First-principles data

crystal	case	theory	substitution energy [eV]
ZrSnS2Te2	Br substituting for S (next to 2 Sn and 1 Zr) in a sheet, 1 in 12	SOGGA	-0.49